At the vdW-DF2 level, BeHg₄Se₅ (I-4, no. 82) (under biaxial strain of -2% in the (001) plane) shows a lowest optical phonon at the zone centre (negative if imaginary) of 18.52 cm⁻¹.
At the r²SCAN level, YTaAs (I4/mmm, no. 139) (under biaxial strain of +1.5% in the (001) plane) shows a lowest optical phonon at the zone centre (negative if imaginary) of 117.1 cm⁻¹.
According to r²SCAN, VRuCoSi₃ (R3m, no. 160) (under biaxial strain of +2% in the (0001) plane) has a lowest optical phonon at the zone centre (negative if imaginary) of 137.5 cm⁻¹.
At the HSE level, LaCu3B (Pm-3m) shows a lowest optical phonon at the zone centre (negative if imaginary) of -96.85 cm⁻¹.
At the r2SCAN+D3(BJ) level, Zr₃S₂Se₄ (P3m1, no. 156) (at the lattice parameters of Ti₃S₂Se₄) shows a lowest optical phonon at the zone centre (negative if imaginary) of 33.83 cm⁻¹.
At the GGA-PBEsol level, GaAl4N2P3 (I-4m2) shows a lowest optical phonon at the zone centre (negative if imaginary) of 87.35 cm⁻¹.
At the GGA-PBEsol level, 3R-CuGaO₂ (pressure: 10 GPa) shows a lowest optical phonon at the zone centre (negative if imaginary) of 127.5 cm⁻¹, a mean electronic relative permittivity of 6.162, a long-wavelength refractive index (mean over directions) of 2.482 and a birefringence (extraordinary less ordinary index) of -0.345.
At the SevenNet-0 (machine-learned potential) level, TaZrC (P31m, no. 157) shows a lowest optical phonon at the zone centre (negative if imaginary) of 78.38 cm⁻¹.
At the GGA-PBEsol level, Ta₃As (Pm-3n, no. 223) (at the lattice parameters of V₃As) shows a lowest optical phonon at the zone centre (negative if imaginary) of 158.7 cm⁻¹.
At the r2SCAN+D4 level, Na₄Be₄AsP₃ (I4mm, no. 107) (pressure: 9 GPa) shows a lowest optical phonon at the zone centre (negative if imaginary) of 153.8 cm⁻¹, a mean electronic relative permittivity of 6.835 and a long-wavelength refractive index (mean over directions) of 2.614.
According to N12, RuPtCuAl (F-43m, no. 216) has a lowest optical phonon at the zone centre (negative if imaginary) of 146.8 cm⁻¹.
According to PET-MAD-S 1.6 (machine-learned potential), Ag₂AuGaF₆ (C2/m, no. 12) has a lowest optical phonon at the zone centre (negative if imaginary) of 46.93 cm⁻¹.